Computed values

## PbSbO3 [Fm-3m]
SevenNet-l3i5 (machine-learned potential) results
volume: 15.1 Å³ per atom

## VGe2Sb [R3m]
GGA-PBEsol results
volume: 19.1 Å³ per atom